DFT results

r²SCAN run on Ca2 Cu1 Fe1 O4 (P4/mmm) finished: D(E) averaged from about 0.2 eV below to about 0.2 eV above EF = 0.129 states/eV per atom, spin polarization near the Fermi level = -7.01 %, largest atomic spin magnetic moment = 3.332 μB
GGA-PBE run on Al3Ni2 (P4/mmm) (remark: doubtful) finished: D(E) averaged from about 0.2 eV below to about 0.2 eV above EF = 0.427 states/eV per atom
GGA-PBE run on Ga5 P1 Sb4 (R3m), lattice parameters set to In5PSb4 values (remark: doubtful) finished: D(E) averaged from about 0.2 eV below to about 0.2 eV above EF = 0.102 states/eV per atom
WC run on Hf2 N3 V1 (P-3m1), lattice parameters set to Hf2ZrN3 values finished: D(E) averaged from about 0.2 eV below to about 0.2 eV above EF = 0.536 states/eV per atom
rev-vdW-DF2 run on Cr1 S4 Ta1 (P-6m2), ε_biax = +1.5% in the (0001) plane finished: D(E) averaged from about 0.2 eV below to about 0.2 eV above EF = 0.481 states/eV per atom, strain energy = 5.824 meV/atom, average in-plane normal stress (+ tensile, − compressive) = 3.562 GPa
GGA-PBEsol run on La1 Pb3 (Pm-3m), lattice parameters set to LaSn3 values (remark: doubtful) finished: D(E) averaged from about 0.2 eV below to about 0.2 eV above EF = 0.626 states/eV per atom, ⟨vF⟩ = 5.681 10⁵ m/s
rev-vdW-DF2 run on Ti3S2Se2Te2 (C2/m), on the lattice of Hf3S2Se2Te2 (remark: doubtful) finished: D(E) averaged from about 0.2 eV below to about 0.2 eV above EF = 0.321 states/eV per atom
GGA-PBE run on Ag1 Al2 Cu1 (P-6m2) finished: D(E) averaged from about 0.2 eV below to about 0.2 eV above EF = 0.313 states/eV per atom, ⟨vF⟩ = 8.535 10⁵ m/s
SCAN run on Ge2 Si2 Ti3 Zr1 (Pmm2) finished: D(E) averaged from about 0.2 eV below to about 0.2 eV above EF = 0.442 states/eV per atom
GGA-PBE run on Co9 Fe1 (P-6m2), uniaxially strained by +1.5% along [1-100] finished: D(E) averaged from about 0.2 eV below to about 0.2 eV above EF = 0.949 states/eV per atom, spin polarization near the Fermi level = -63.66 %, largest atomic spin magnetic moment = 2.406 μB, strain energy = 1.412 meV/atom, axial stress under uniaxial loading (tensile positive) = 2.970 GPa
r²SCAN run on C4 Hf1 Nb1 Ta2 (Cm), -2.25% biaxial strain in (001), no Poisson relaxation finished: D(E) averaged from about 0.2 eV below to about 0.2 eV above EF = 0.282 states/eV per atom, strain energy = 30.37 meV/atom, average in-plane normal stress (+ tensile, − compressive) = -19.84 GPa
GGA-PBEsol run on Ba1 Ni1 S2 (P4/nmm) finished: D(E) averaged from about 0.2 eV below to about 0.2 eV above EF = 0.503 states/eV per atom